r2SCAN+SOC run on La3ZnIn2 (P4/mmm, no. 123), (001) biaxial strain, ε = +1.5% finished: volume = 29.8 Å^3/atom
PBEsol+DMFT run on ZrNbAlC (P6_3mc, no. 186) finished: largest paramagnetic-state d-shell local moment at long times = 0.075 μB, maximum instantaneous local moment of a d shell = 1.692 μB, ratio of the quasiparticle effective mass to the band mass = 1.037
PBEsol run on Nb4B2SnTe (P-6m2, no. 187) finished: lowest zone-center optical phonon frequency (negative if imaginary) = 88.91 cm⁻¹
r2SCAN run on Sn3Zn2SeSTe3 (Cm) finished: volume = 31.2 Å^3/atom
SG4 run on Hf2TiCoV4Ge4 (Amm2, no. 38), under 5 GPa finished: electronic DOS in a window of about ±0.4 eV centered on the Fermi energy = 0.731 states/eV per atom
PET-MAD-S 1.6 (machine-learned potential) run on MgZnInSn (P3m1, no. 156) finished: C44 = 7.65 GPa, Poisson's ratio (Voigt–Reuss–Hill average) = 0.370, vL (polycrystal) = 3.250 km s⁻¹, aggregate shear-wave velocity VS = 1.476 km s⁻¹, Debye temperature from elastic constants = 172.2 K
PBEsol run on ordered Ba0.5Sr1.5AuO2I (Cm, no. 8) finished: bulk modulus = 47 GPa
SevenNet-0 (machine-learned potential) run on SnGe3C2 (Cm), at 2 GPa (remark: doubtful: it relaxed to a cell whose proportions differ from the given one's by over 8%) finished: volume = 16.8 Å^3/atom
HSE06 run on TaV2SiC4 (P3m1), +1% biaxial strain in the (10-10) plane finished: computed energy gap = 0.00 eV
r2SCAN+SOC run on ordered TiNb0.5Ta1.5N3 (R3, no. 146), constrained to the Ti2NbMo3N6 lattice finished: electronic DOS in a window of about ±0.4 eV centered on the Fermi energy = 0.361 states/eV per atom
PET-MAD-S 1.6 (machine-learned potential) run on ordered AlP0.6As0.4 (R3m, no. 160) (remark: without LO-TO splitting) finished: highest-frequency Γ mode without LO–TO splitting = 471 cm⁻¹
PBEsol run on KAgNaIrH6 (F-43m, no. 216) (remark: doubtful: the cell and its end members may not have kept one structure) finished: mixing energy relative to K2NaIrH6 and Ag2NaIrH6 in the Fm-3m structure = 12.89 meV per atom
HSE06 run on Sr2TiSnO6 (I4/m, no. 87) finished: computed energy gap = 4.72 eV
PET-OMat-S (machine-learned potential) run on SrCr2C2 (I4/mmm, no. 139), (001) biaxial strain, ε = +1% finished: volume = 14.4 Å^3/atom
SevenNet-0 (machine-learned potential) run on Zr2Zn3Al (Pmm2) finished: Hill-averaged shear modulus GH = 28.42 GPa, E_VRH = 78.29 GPa, Poisson's ratio (Voigt–Reuss–Hill average) = 0.378, vL (polycrystal) = 4.760 km s⁻¹, aggregate shear-wave velocity VS = 2.111 km s⁻¹, Debye temperature from elastic constants = 272.7 K
HSE06+D3(BJ) run on NiAgC4N4 (Cmcm, no. 63) finished: computed energy gap = 2.24 eV